| Formula | Space group | Case | Functional | Remark | Result |
|---|---|---|---|---|---|
| CaPdP2O7 | Imma | Ho substituting for Ca | DD-RSH-CAM | 4f levels left out | ε(+1/0) − Ev 3.55 eV; Ec − ε(+1/0) 1.49 eV |
| CdSnAsP | I212121 | Al substituting for Sn | r²SCAN+rVV10 with HSE06 band edges | - | ε(0/−1) − Ev 0.03 eV; Ec − ε(0/−1) 0.72 eV |
| La4Bi2S9 | Pnma | Mg on La's site, site 4c at 0.32 0.25 0.27 | HSE06 | - | ε(+1/−1) − Ev 0.46 eV; Ec − ε(+1/−1) 1.25 eV |
| SrMgSi | Pnma | Tm substituting for Sr | HSE06 | 4f levels left out | ε(+1/0) − Ev 0.35 eV; Ec − ε(+1/0) 0.00 eV |